{"formula": "tetragonal CS2", "sg": "P42/mnm", "case": "at 3 GPa", "xc": "HSE06+D3", "computed direct gap E_g,dir [eV]": 3.364}
{"formula": "monoclinic Pb6SSeTe4", "sg": "Cm", "case": "-2% biaxial strain in the (100) plane", "xc": "PBE0", "computed direct gap E_g,dir [eV]": 1.497}
{"formula": "orthorhombic ordered Ga0.25Al0.75P0.5Sb0.5", "sg": "Amm2", "case": "-3% uniaxial strain along [001], other dimensions held", "xc": "optB88-vdW", "computed direct gap E_g,dir [eV]": 0.601}
{"formula": "rhombohedral SrSnZr2O6", "sg": "R3", "case": "at 16 GPa", "xc": "WC", "computed direct gap E_g,dir [eV]": 2.736}
{"formula": "PdN2F14", "sg": "I4/m", "case": "+1.5% biaxial strain in the (001) plane", "xc": "HSE06+D3", "computed direct gap E_g,dir [eV]": 4.747, "E_strain [meV/atom]": -0.017, "average in-plane stress (σ_xx + σ_yy)/2 (tensile > 0) [GPa]": 0.328}
{"formula": "tetragonal LiAgScAlS4", "sg": "I-4", "xc": "MGGAC", "computed direct gap E_g,dir [eV]": 3.102}
{"formula": "SrNiSO6", "sg": "P312", "xc": "HSE06 hybrid DFT", "computed direct gap E_g,dir [eV]": 3.100}
{"formula": "SrIn2O4", "sg": "Ama2", "case": "+1.5% biaxial strain in the (001) plane", "xc": "HSE06 hybrid DFT", "computed direct gap E_g,dir [eV]": 2.845, "experiment": "unstrained SrIn2O4 (tunnel structure, Pnma): band gap 3.6 eV"}